NiSi (space group Pnma), Li migration by the vacancy mechanism, on Si's site, paired with a vacancy of Si, axes b < a < c by RPBE on r2SCAN geometries (remark: not checked against measurements) => solute–vacancy binding energy (positive = attractive) -0.16 eV
RuAl (space group Pm-3m), W migration by the vacancy mechanism, on Al's site, paired with a vacancy of Al by RPBE on r2SCAN geometries (remark: not checked against measurements; the vacancy wasn't relaxed in its final electronic state) => solute–vacancy binding energy (positive = attractive) -0.06 eV
ZrB2 (space group P6/mmm), Ni migration by the vacancy mechanism, on Zr's site, paired with a vacancy of Zr by PBEsol on r2SCAN geometries (remark: not checked against measurements; may not be converged with the cell's size) => solute–vacancy binding energy (positive = attractive) -0.10 eV
Al3Ti (space group #139), Fe diffusing by the vacancy mechanism, replacing aluminum, with an aluminum-site vacancy as its partner by RPBE on r2SCAN geometries (remark: not checked against measurements) => solute–vacancy binding energy (positive = attractive) 0.14 eV
Al2Cu (space group #140), Au diffusing by the vacancy mechanism, replacing aluminum, with an aluminum-site vacancy as its partner by r²SCAN (remark: not checked against measurements) => solute–vacancy binding energy (positive = attractive) 0.19 eV
Mo2N (space group #141), Ru diffusing by the vacancy mechanism, replacing molybdenum, with a molybdenum-site vacancy as its partner by optB86b-vdW on r2SCAN geometries (remark: not checked against measurements; the host's order may not be its lowest; the perfect host can distort, which makes this less sure; may not be converged with the cell's size; the host rearranges differently round the pair and the lone vacancy) => solute–vacancy binding energy (positive = attractive) 0.30 eV
IrO2 (space group #136), Ru diffusing by the vacancy mechanism, replacing iridium, with an iridium-site vacancy as its partner by optB86b-vdW on r2SCAN geometries (remark: not checked against measurements) => solute–vacancy binding energy (positive = attractive) 0.02 eV
Mo2C (space group #60), Co diffusing by the vacancy mechanism, replacing molybdenum, paired with a molybdenum vacancy, with a < c < b by PBEsol on r2SCAN geometries (remark: not checked against measurements) => solute–vacancy binding energy (positive = attractive) 0.43 eV
AlNi (space group #221), Cu diffusing by the vacancy mechanism, replacing nickel, with a nickel-site vacancy as its partner by RPBE on r2SCAN geometries (remark: not checked against measurements) => solute–vacancy binding energy (positive = attractive) 0.02 eV
WSi2 (space group #139), Pt diffusing by the vacancy mechanism, replacing silicon, with a silicon-site vacancy as its partner by RPBE on r2SCAN geometries (remark: not checked against measurements; may not be converged with the cell's size) => solute–vacancy binding energy (positive = attractive) -0.08 eV
TiN (space group #225), Au diffusing by the vacancy mechanism, replacing nitrogen, with a nitrogen-site vacancy as its partner by r²SCAN (remark: not checked against measurements) => solute–vacancy binding energy (positive = attractive) 0.04 eV
HfN (space group Fm-3m), Na migration by the vacancy mechanism, on Hf's site, paired with a vacancy of Hf by RPBE on r2SCAN geometries (remark: not checked against measurements) => solute–vacancy binding energy (positive = attractive) 0.01 eV
WC (space group P-6m2), Cu migration by the vacancy mechanism, on W's site, paired with a vacancy of W by optB86b-vdW on r2SCAN geometries (remark: not checked against measurements) => solute–vacancy binding energy (positive = attractive) 0.62 eV
MoP (space group P-6m2), Al migration by the vacancy mechanism, on P's site, paired with a vacancy of P by RPBE on r2SCAN geometries (remark: not checked against measurements) => solute–vacancy binding energy (positive = attractive) -0.01 eV
ZrN (space group #225), Ni diffusing by the vacancy mechanism, replacing nitrogen, with a nitrogen-site vacancy as its partner by PBEsol on r2SCAN geometries (remark: not checked against measurements) => solute–vacancy binding energy (positive = attractive) 0.06 eV
Ti5Si3 (space group #193), Li diffusing by the vacancy mechanism, replacing titanium, with a titanium-site vacancy as its partner by r²SCAN (remark: not checked against measurements) => solute–vacancy binding energy (positive = attractive) 0.11 eV
MoSi2 (space group I4/mmm), Ag migration by the vacancy mechanism, on Si's site, paired with a vacancy of Si by PBEsol on r2SCAN geometries (remark: not checked against measurements; may not be converged with the cell's size) => solute–vacancy binding energy (positive = attractive) -0.33 eV
Ta2N (space group P-31m), Sn migration by the vacancy mechanism, on Ta's site, paired with a vacancy of Ta by RPBE on r2SCAN geometries (remark: not checked against measurements; the host rearranges differently round the pair and the lone vacancy) => solute–vacancy binding energy (positive = attractive) 0.77 eV
TaC (space group #225), Mo diffusing by the vacancy mechanism, replacing tantalum, with a tantalum-site vacancy as its partner by RPBE on r2SCAN geometries (remark: not checked against measurements) => solute–vacancy binding energy (positive = attractive) 0.12 eV
CoSi2 (space group #225), W diffusing by the vacancy mechanism, replacing cobalt, with a cobalt-site vacancy as its partner by PBEsol on r2SCAN geometries (remark: not checked against measurements) => solute–vacancy binding energy (positive = attractive) 0.95 eV
Al3Sc (space group Pm-3m), La migration by the vacancy mechanism, on Al's site, paired with a vacancy of Al by r²SCAN (remark: not checked against measurements) => solute–vacancy binding energy (positive = attractive) 1.57 eV
NbC (space group #225), Mo diffusing by the vacancy mechanism, replacing niobium, with a niobium-site vacancy as its partner by optB86b-vdW on r2SCAN geometries (remark: not checked against measurements) => solute–vacancy binding energy (positive = attractive) 0.12 eV
TaSi2 (space group P6222), Ru migration by the vacancy mechanism, on Ta's site, paired with a vacancy of Ta by r²SCAN (remark: not checked against measurements) => solute–vacancy binding energy (positive = attractive) 0.35 eV
TaTiN2 (space group #141), Co diffusing by the vacancy mechanism, alloy with ordered site occupancy, diffusing atom at a N lattice site, forming a pair with a missing N atom by r²SCAN (remark: not checked against measurements) => solute–vacancy binding energy (positive = attractive) 0.10 eV